Simulation summary

* bare monoclinic-phase HfO2 (-111) substrate, Cl atom (bonded to Hf, and to Hf of the surface; one of 2 alike) of intact adsorbed HfCl4, coverage 0.76 per nm²: r2SCAN ΔSCF on r2SCAN+rVV10 geometries (remark: its lab check passed, but had no case like this; partly dissociated, with a bond stretched by over 18%) Cl 2p3/2 core-electron binding energy (CEBE) from the adsorbate-free substrate's vacuum level on a scale anchored to one measured line 203.78 eV
* Si2CN4 (Aea2), aluminum incorporated on the carbon sublattice: r²SCAN Bader charge on Al for defect charge state q = +3 2.53 e, Bader charge on Al for defect charge state q = +1 2.47 e, Bader charge on Al for defect charge state q = 0 2.45 e, Bader charge on Al for defect charge state q = -1 2.35 e
* amorphous Ta2O5 with 4.7 OH/nm², reaction O-H* + HfCp(OMe)3 → O-Hf(C5H5)(OMe)2* + MeOH (HfCp(OMe)3 = (cyclopentadienyl)trimethoxohafnium), 1.27 nm² cell, gas at 10 Pa: transition-state theory on optB88-vdW//r2SCAN+rVV10 (remark: r2SCAN+rVV10 missed its lab check on sticking probabilities; one patch of a glass that a learned potential made; the slab has a lower form; with estimated vibrations) decadic logarithm of the reverse reaction rate constant, k in s⁻¹, at 250 °C 9.6, log10 of the reactive sticking probability at 250 °C 0.0
* Hf in place of one Ni atom 1.7 Å below the Ni/Si-terminated NiSi(111) surface, axes b < a < c, Hf relaxes off the site: BEEF-vdW on rescaled rev-vdW-DF2 geometries (remark: the same calculation in rev-vdW-DF2 missed its lab check on pure metals; a host atom moved far off its site; reference state: metastable, as a structure with a displaced host atom lies lower) impurity segregation energy, E(this site) − E(same site type 4.0 Å deep) -1.05 eV
* Al(CH3)3_ads on molybdenum (111): rev-vdW-DF2 (remark: this method missed its lab check; some starts fell apart, so it may be short-lived) adsorption energy (negative values indicate binding) -3.10 eV, energy of formation from Al(s), CH4(g) and H2(g) -1.09 eV
* wet-etch step in which aqueous Cl⁻ breaks the Ge-O bond of the GeO2 cluster model Ge(OH)3-OGe(OH)3, 3 further explicit waters, etchant at 1 mol/L, associative path: r2SCAN-D4/SMD//B3LYP-D4 (remark: this method missed its lab check; the change with temperature is unreliable) log₁₀(k_TST/s⁻¹) per bond (80 °C, [etchant] = 1 M) 2.7
* Ga–Sn pair (neutral atoms, isolated), lowest electronic state found, spin-unrestricted: scalar-relativistic r2SCAN net number of unpaired spins at a separation of 0.3 Å 1, net number of unpaired spins at a separation of 0.4 Å 1, net number of unpaired spins at a separation of 0.45 Å 1, net number of unpaired spins at a separation of 0.5 Å 1, net number of unpaired spins at a separation of 0.6 Å 1, net number of unpaired spins at a separation of 0.7 Å 1
* α-cristobalite SiO2(101) with 4.9 single silanols per nm², band of the Ru-C stretch of CH bonded to two C and Ru (one mode per cell) at the reacting site after the step O-H* + RuCp2 → O-Ru(C5H5)* + CpH, 1.6 nm² cell: GGA-PBEsol (remark: the product may have lower forms) mean bond distance of the stretching bonds 2.075 Å
* the Cu vacancy on fcc Cu(110), ideal cut: r²SCAN (remark: not checked against measurements) E_f (relative to bulk) 0.34 eV
* Cl-covered Si(001)-2×1, with one C atom just under the site, reaction H(g) + Cl* → HCl(g) (abstraction by a radical) at a surface Si atom, 2.36 nm² cell: r2SCAN+rVV10 zero-point correction to E_a from the adsorbed state -0.01 eV, ZPE contribution to the saddle-point energy relative to the separated reactants 0.02 eV, ZPE shift of the initial-state adsorption energy (before reaction) 0.03 eV, zero-point vibrational energy (ZPVE) correction to the reaction energy between separated reactants and separated products 0.13 eV
* cyclic CH2CH2CHCHCH adsorbed on the Co(0001) surface: RPBE//rev-vdW-DF2 (remark: the same calculation in rev-vdW-DF2 missed its lab check) formation energy with CH4(g) and H2(g) as reference states 6.12 eV
* reaction of Si(NH2)3(N(SiH3)2) with NH3 in water to yield Si(NH2)4 and SiH3(NHSiH3), undissociated molecules at 1 mol/L in pure water, no explicit solvent: r2SCAN-D4/SMD//B3LYP-D4 (remark: checked against only a few measurements) ΔG at 25 °C 10.6 kJ mol⁻¹